Simulation summary

formula	case	theory	remark	O 1s CLS vs. gaseous HCOOH (O site bonded to H and C) [eV]
adsorbate-free hexagonal La2O3(0001)	O atom (bonded to H and C, and to 2 La of the surface) of intact adsorbed HCOOH, coverage 0.83 per nm²	PBEsol ΔSCF on r2SCAN+rVV10 geometries	not checked against measurements; at best metastable, as a reacted form is lower; a bond of the surface opens; a little less sure, as it converged slowly	-3.73